Calculated properties

RhIr (P-3m1) | DFT (r2SCAN) | density of electronic states g(E) within roughly 0.2 eV on either side of the Fermi level: 1.383 states/eV per atom | mean Fermi velocity ⟨v_F⟩: 4.430 10⁵ m/s | ħω_p (directional average): 8.529 eV | basal-plane Drude plasma energy ħω_p: 8.012 eV | free-carrier plasma energy in the c direction: 9.480 eV | product of resistivity and electron mean free path, averaged over directions: 3.859 10⁻¹⁶ Ω m²
PbGeSi3 (R3m) | hybrid DFT (HSE06) | density of electronic states g(E) within roughly 0.2 eV on either side of the Fermi level: 0.103 states/eV per atom
Zn2CuAl (Cmmm) | DFT (LDA) | density of electronic states g(E) within roughly 0.2 eV on either side of the Fermi level: 0.297 states/eV per atom | mean Fermi velocity ⟨v_F⟩: 10.32 10⁵ m/s
MoP2 (Cmc21) | HSE12s | density of electronic states g(E) within roughly 0.2 eV on either side of the Fermi level: 0.118 states/eV per atom
Ca2AlSi3 (Imm2) | optB88-vdW | density of electronic states g(E) within roughly 0.2 eV on either side of the Fermi level: 0.308 states/eV per atom
CuPdP (F-43m) | DFT (LDA) | density of electronic states g(E) within roughly 0.2 eV on either side of the Fermi level: 0.479 states/eV per atom | mean Fermi velocity ⟨v_F⟩: 7.953 10⁵ m/s | ħω_p (directional average): 7.630 eV | product of resistivity and electron mean free path, averaged over directions: 6.822 10⁻¹⁶ Ω m²
MgHfPd (P4/nmm) | HSEsol | density of electronic states g(E) within roughly 0.2 eV on either side of the Fermi level: 0.453 states/eV per atom
Au3Pd2 (Immm) | DFT (r2SCAN) | density of electronic states g(E) within roughly 0.2 eV on either side of the Fermi level: 0.327 states/eV per atom
In2S (P-3m1) | HSE12s | density of electronic states g(E) within roughly 0.2 eV on either side of the Fermi level: 0.278 states/eV per atom | mean Fermi velocity ⟨v_F⟩: 8.626 10⁵ m/s
V2Mn3Al (P4/mmm) | v2-sregTM (remark: doubtful) | density of electronic states g(E) within roughly 0.2 eV on either side of the Fermi level: 0.587 states/eV per atom | spin polarization around the Fermi energy: 6.52 % | largest atomic spin magnetic moment: 2.422 μ_B
WMoRu5Cu (Amm2) | hybrid DFT (HSE06) | density of electronic states g(E) within roughly 0.2 eV on either side of the Fermi level: 0.541 states/eV per atom
Pt3Se4Te2 (P3m1), -0.8% uniaxial strain along [11-20] | OFR2 | density of electronic states g(E) within roughly 0.2 eV on either side of the Fermi level: 0.304 states/eV per atom
PbSi2CGe2 (Imm2) | hybrid DFT (HSE06) | density of electronic states g(E) within roughly 0.2 eV on either side of the Fermi level: 0.230 states/eV per atom
HfRuTiSi2 (I-4m2), on the lattice of HfRuNiSi2 | hybrid DFT (HSE06) | density of electronic states g(E) within roughly 0.2 eV on either side of the Fermi level: 0.420 states/eV per atom
ZrV2Mo3 (Cmmm) | DFT (r2SCAN) | density of electronic states g(E) within roughly 0.2 eV on either side of the Fermi level: 0.963 states/eV per atom | ħω_p (directional average): 6.731 eV | product of resistivity and electron mean free path, averaged over directions: 6.372 10⁻¹⁶ Ω m²
Fe7Pd (Im-3m) | DFT-PBEsol | density of electronic states g(E) within roughly 0.2 eV on either side of the Fermi level: 0.808 states/eV per atom | spin polarization around the Fermi energy: -25.39 % | polycrystalline shear modulus in the Voigt-Reuss-Hill approximation: 84.79 GPa | Hill Young's modulus E_H: 221.0 GPa | elastic stiffness constant C11: 253.5 GPa | elastic stiffness constant C12: 153.8 GPa
BaLa2Co (R3m) | LAK | density of electronic states g(E) within roughly 0.2 eV on either side of the Fermi level: 0.954 states/eV per atom | mean Fermi velocity ⟨v_F⟩: 3.074 10⁵ m/s
Ta3Ti5 (P4/mmm) | LDA (VWN) | density of electronic states g(E) within roughly 0.2 eV on either side of the Fermi level: 2.049 states/eV per atom
TiPtS3Te (P3m1) | HSE06+D3(BJ) | density of electronic states g(E) within roughly 0.2 eV on either side of the Fermi level: 0.198 states/eV per atom | polycrystalline shear modulus in the Voigt-Reuss-Hill approximation: 31.68 GPa | Hill Young's modulus E_H: 78.59 GPa | elastic stiffness constant C11: 140.1 GPa | elastic stiffness constant C12: 39.42 GPa | elastic stiffness constant C13: 26.62 GPa
SrPt2B2C (I4/mmm) | WC | density of electronic states g(E) within roughly 0.2 eV on either side of the Fermi level: 0.146 states/eV per atom
ZrZnGa2 (P4/mmm) | DFT (LDA) | density of electronic states g(E) within roughly 0.2 eV on either side of the Fermi level: 0.277 states/eV per atom | mean Fermi velocity ⟨v_F⟩: 8.106 10⁵ m/s
BaScCu2Ge2 (P-3m1) | MS2 | density of electronic states g(E) within roughly 0.2 eV on either side of the Fermi level: 0.412 states/eV per atom
NiRu2 (P-3m1) | r2SCAN+rVV10 | density of electronic states g(E) within roughly 0.2 eV on either side of the Fermi level: 1.340 states/eV per atom | mean Fermi velocity ⟨v_F⟩: 3.803 10⁵ m/s | ħω_p (directional average): 7.596 eV | basal-plane Drude plasma energy ħω_p: 8.170 eV | free-carrier plasma energy in the c direction: 6.292 eV | product of resistivity and electron mean free path, averaged over directions: 4.330 10⁻¹⁶ Ω m²
TaRhNi4 (F-43m) | DFT-PBEsol | density of electronic states g(E) within roughly 0.2 eV on either side of the Fermi level: 1.122 states/eV per atom | polycrystalline shear modulus in the Voigt-Reuss-Hill approximation: 124.7 GPa | Hill Young's modulus E_H: 323.0 GPa | elastic stiffness constant C11: 423.9 GPa | elastic stiffness constant C12: 182.6 GPa | elastic stiffness constant C44: 127.4 GPa
MoPdGe (P-62m), in the unit cell of TiPdGe | DFT (r2SCAN) | density of electronic states g(E) within roughly 0.2 eV on either side of the Fermi level: 0.836 states/eV per atom
Cd2Sn2SSe2Te (Pmm2) | DFT-PBEsol | density of electronic states g(E) within roughly 0.2 eV on either side of the Fermi level: 0.213 states/eV per atom
BaPtZn (P63/mmc) | DFT-PBEsol | density of electronic states g(E) within roughly 0.2 eV on either side of the Fermi level: 0.463 states/eV per atom
ScSe (P63/mmc) | MS-PBEl | density of electronic states g(E) within roughly 0.2 eV on either side of the Fermi level: 0.464 states/eV per atom
Ti2RhPtGa2 (P-6m2), biaxially strained by +2.4% in the (0001) plane | LAK | density of electronic states g(E) within roughly 0.2 eV on either side of the Fermi level: 0.483 states/eV per atom
BaPdPbSi2 (I4mm) | DFT-PBEsol | density of electronic states g(E) within roughly 0.2 eV on either side of the Fermi level: 0.371 states/eV per atom | polycrystalline shear modulus in the Voigt-Reuss-Hill approximation: 35.43 GPa | Hill Young's modulus E_H: 91.64 GPa | elastic stiffness constant C11: 119.3 GPa | elastic stiffness constant C12: 55.78 GPa | elastic stiffness constant C13: 50.37 GPa
BaSrZnSi (R3m), in the unit cell of BaSrZnAl | PBEsol+SOC | density of electronic states g(E) within roughly 0.2 eV on either side of the Fermi level: 0.554 states/eV per atom | mean Fermi velocity ⟨v_F⟩: 2.437 10⁵ m/s
B19 VPt | DFT-PBEsol (remark: doubtful: the average over energy may be far from the value at the Fermi level itself, and can even change the other way) | density of electronic states g(E) within roughly 0.2 eV on either side of the Fermi level: 0.953 states/eV per atom